First-principles data

When SiMe2(NMe2)2 adsorbed on bare anatase TiO2(101) (undissociated, 0.86 molecules/nm²) is calculated with rev-vdW-DF2//r²SCAN+rVV10 (remark: not checked against measurements), the ΔE_ads (negative means binding) is -1.27 eV.

We ran DFT (LDA) on monoclinic (P21/c) Hf0.5Zr0.5O2 with Al on 6.25% of the cation sites, Y on 6.25% of the cation sites and compensating vacancies on 3.12% of the O sites (stress-free, one quasi-random Hf14Zr14Al2Y2O62 cell) (remark: not checked against measurements) and found that its calculated electronic band gap (counting any defect levels) is 3.6 eV.